Computed values

ordered Mo0.75W0.25O3 [#8] / DFT (r2SCAN) (remark: doubtful: it includes the strain energy of another functional's geometry) / enthalpy of formation -2.12 eV/atom